At the r2SCAN+rVV10 level, Fe(SCN)2 (space group C2/m) shows a shear modulus of 13 GPa and a Young's modulus of 34 GPa. According to r2SCAN meta-GGA, In8Cu4Rh3Li (space group Pm-3m) has a net moment of 0.00 μB/atom. According to r2SCAN+rVV10, ScGe2VSe6 (space group F222) has a volume of 23.9 Å³/atom. At the r2SCAN meta-GGA level, Y4N2SF2 (space group R-3m) shows a density of 5.37 g/cm³, an energy above competing phases of 50 meV/atom, a cohesive energy of 6.07 eV/atom and a states at Fermi level of 0.29 per eV per atom. At the r2SCAN meta-GGA level, ScZrMo4 (space group F-43m) shows an energy of formation of -0.06 eV/atom. At the r2SCAN meta-GGA level, the (112) surface of Ba2AuI3 (space group P21/m) shows a surface energy of 0.25 J/m2. At the r2SCAN meta-GGA level, the (11-2) surface plane of Sr3MgSi2O8 (tristrontium magnesium disilicate) (space group C2/c) shows a surface energy of 1.11 J/m2. According to r2SCAN meta-GGA, the (011) surface plane of ordered Sr0.5Ca0.5Cu2 (space group Imm2) has a surface energy of 0.63 J/m2. According to r2SCAN meta-GGA, Ba2BiAlO6 (space group P63mc) has an energy of formation of -2.44 eV/atom. At the G0W0 from r2SCAN level, RaTe (space group Fm-3m) shows a calculated band gap by G0W0 of 3.28 eV. According to r2SCAN meta-GGA, Al2N (space group P3m1) has a density of 2.95 g/cm³, an energy above competing phases of 101 meV/atom, a cohesive energy of 4.98 eV/atom and a states at Fermi level of 0.10 per eV per atom. According to r2SCAN+rVV10, Se2S (space group C2) has a density of 4.04 g/cm³, an energy above competing phases of 35 meV/atom and a cohesive energy of 2.79 eV/atom. At the r2SCAN meta-GGA level, half-Heusler TiIrAs (space group F-43m) shows a shear modulus of 70 GPa and a Young's modulus of 186 GPa. At the r2SCAN+rVV10 level, HgSe (mercury(II) selenide) (space group C2/c) shows a density of 8.67 g/cm³ and a cohesive energy of 1.94 eV/atom. As measured, HgSe (F-43m) has a cohesive energy of 344 kJ/mol (heats of formation). As measured, HgSe (sphalerite, F-43m) has a density of 8.25 g/cm³. At the HSE06 hybrid DFT level, enargite-type copper(I) tetrathiophosphate shows a calculated least direct gap of 2.37 eV. According to HSE06 with spin-orbit coupling, Bi2SbTe3 (space group P-3m1) has a calculated band gap of 0.00 eV. At the r2SCAN+rVV10 level, WMg2Sr4TeO12 (space group R-3) shows a volume of 12.3 Å³/atom. At the HSE06 hybrid DFT level, Rb2Zn3Sn2S8 (space group C2) shows a calculated band gap of 2.58 eV. At the HSE06 hybrid DFT level, MgAl2SnN4 (space group P-421c) shows a calculated least direct gap of 3.06 eV. According to HSE06 hybrid DFT, Be2PI (space group I-42d) has a calculated least direct gap of 2.52 eV. At the r2SCAN meta-GGA level, ZrPbBa3S6 (space group R-3c) shows a net moment of 0.00 μB/atom. According to r2SCAN meta-GGA, In12IrLa4 (space group Im-3m) has a bulk modulus of 64 GPa. According to r2SCAN meta-GGA, MnFe5Ge3 (space group P-31m) has a shear modulus of 30 GPa and a Young's modulus of 83 GPa. According to r2SCAN meta-GGA, Ag14Sb12O37 (space group P3) has a density of 6.62 g/cm³, an energy above competing phases of 52 meV/atom and a states at Fermi level of 0.06 per eV per atom.